DFT results

With ωB97M(2) with measured sublimation enthalpies and rev-vdW-DF2's formation energy of the solid, we obtain for Ti(C6H6)2(g) + 2 SiCl4(g) + 4 H2(g) → TiSi2(s) + 2 C6H6(g) + 8 HCl(g) (remark: the same calculation in ωB97M-V missed its lab check) a reaction enthalpy at 298 K of 4.19 eV.
Calculations on RuO4 adsorbed on α-cristobalite SiO2(101) with a surface NH2 density of 4.9 nm⁻² (1.63 nm² cell) with r2SCAN+rVV10 (remark: the slab has a lower form; the surface is metastable, as it has a lower form) yield a change in the cell's dipole moment on adsorption (positive if its positive end points outward) of -0.44 e Å, a zero-point correction to the adsorption energy of 0.02 eV and a harmonic entropy of adsorption (250 °C, 1 bar) of -147 J/(mol K).
Calculations on a surface Ru atom (bonded to 6 Al and 4 Ru, and to Cl of the adsorbate; 0.1 Å above the adsorbate-free surface's top heavy atom; one of 2 alike) beside adsorbed atomic Cl on clean RuAl(110) (coverage 1.00 per nm²) with PBEsol ΔSCF on r2SCAN+rVV10 geometries (remark: its lab check passed, but had no case like this) yield a core-level Ru 3d5/2 binding-energy shift (relative to the substrate's own line) of 0.00 eV.
With DD-PBE0 on HSE06 geometries, we obtain for Al on Si's site next to interstitial H in Si2N2O [Cmc21] (charge +1, spin 1/2, about C1 symmetry, nucleus: Si with 1 O at 1.61 Å and 3 N at 1.70 to 1.77 Å, 1.77 Å from the atom with the most spin) a net spin on the atom (in its Voronoi cell) of -0.004 electrons.
Calculations on K on Si's site in 3C-SiC [F-43m] (in the growth that favours it most, with chemical potentials relative to the elements of 0 eV for K and -0.53 eV for Si) with r2SCAN with HSE06 band edges (remark: not converged with the cell's size; the defect may not keep this charge in a larger cell; not checked against measurements) yield a formation energy with Fermi level at valence band top (charge +2) of 8.25 eV.
Calculations on Sr/Si co-substituted wurtzite AlN with cation-site fractions of 12.5% Sr and 12.5% Si (stress-free, one quasi-random Al36Sr6Si6N48 cell, single domain) with r²SCAN (remark: the same calculation in r2SCAN+rVV10 missed its lab check) yield a piezoelectric constant d33 of 4.3 pm/V, a piezoelectric constant d31 of -1.9 pm/V, a piezoelectric constant d15 of -3.8 pm/V and a piezoelectric constant d33,f of a clamped film (along c) of 3.13 pm/V.
With transition-state theory on HSE06-D3(BJ)//r2SCAN+rVV10, we obtain for the reaction SiHCl3(g) → SiCl3* + H* (dissociative adsorption) at the two atoms of one dimer (bare Ge and bare Ge) on otherwise H-covered Si(001)-2×1 (2.36 nm² cell) (remark: r2SCAN+rVV10 missed its lab check on barriers) a log10 of the rate of crossing the barrier in s⁻¹ (from the gas at 1 Torr, per free site, 400 °C) of 0.5, a log10 of the rate of crossing the barrier in s⁻¹ (from the gas at 1 Torr, per free site, 600 °C) of 0.8, a log10 of the rate of crossing the barrier in s⁻¹ (from the gas at 1 Torr, per free site, 800 °C) of 0.9, a log10 of the rate of crossing the barrier in s⁻¹ (from the gas at 1 Torr, per free site, 1000 °C) of 1.1, a log10 of the rate constant of crossing the barrier in s⁻¹ (from the adsorbed state, 400 °C) of 7.8 and a log10 of the rate constant of crossing the barrier in s⁻¹ (from the adsorbed state, 600 °C) of 8.7.
Calculations on the cleavage of chain-like *C6 into 2 *CCC on the Si-terminated (10-12) facet of TaSi2 (chain-C6: a chain of bare carbon atoms) with harmonic transition-state theory on rev-vdW-DF2 (remark: this method missed its lab check on barriers; the surface itself rearranges; a much lower path may exist) yield a log10 of the forward rate constant in s⁻¹ (200 °C) of -3.1, a log10 of the forward rate constant in s⁻¹ (300 °C) of 0.0, a log10 of the forward rate constant in s⁻¹ (400 °C) of 2.2 and a log10 of the backward rate constant in s⁻¹ (300 °C, per site at unit coverages) of -3.3.